First-principles data

freestanding (011)-oriented Hf₀.₅Zr₀.₅O₂ thin film 8 cation layers thick, cut from the ferroelectric orthorhombic Pca2_1 phase, [001] polar axis, layer-by-layer Hf/Zr ordering, biaxial strain ε = +1.5%, adsorbate-free
functional: HSE06 on r2SCAN+rVV10 geometries
remark: not checked against measurements; includes the effect of the field from its faces' net charge; it may have no barrier to the lower form; only metastable
surface excess energy per unit area, averaged over both sides and referenced to the equally strained crystal: 1.720 J/m2
formation energy from unstrained monoclinic (P21/c) bulk: 601.2 meV per cation

freestanding (111)-oriented HfO₂ thin film 3 cation layers thick, cut from the ferroelectric orthorhombic Pca2_1 phase, polar along c, each face carrying 4 × 2 F in place of 4 O per 45 Å²
functional: LDA on r2SCAN+rVV10 geometries
remark: not checked against measurements; includes the effect of the field from its faces' net charge; it may have no barrier to the lower form; only metastable
surface excess energy per unit area, averaged over the top and bottom surfaces and referenced to the crystal and free HF and H₂O at 0 K: -0.944 J/m2
relative energy (references: monoclinic P21/c bulk, free HF and free H₂O, 0 K): -392.5 meV per cation
reaction energy relative to the bare film per O replaced by 2 F, consuming HF and releasing H₂O (negative if favorable): -1.775 eV

free-standing wz-ZnO(0001) (bulk space group P6_3mc, thickness of 6 cation layers), 2×2 periodicity, ion pairs adsorbed at 1 per 36 Å², OH⁻ on the positive side and H⁺ on the negative side
functional: LDA on r2SCAN+rVV10 geometries
remark: not checked against measurements; unsure, as the film's gap is nearly or fully closed in r2SCAN+rVV10; includes the effect of the field from its faces' net charge
surface excess energy per unit area relative to the parent crystal and gaseous H₂O at 0 K, averaged over both sides: 0.953 J/m2
relative energy (bulk P63mc wurtzite plus free H₂O at 0 K set to zero): 179.3 meV per cation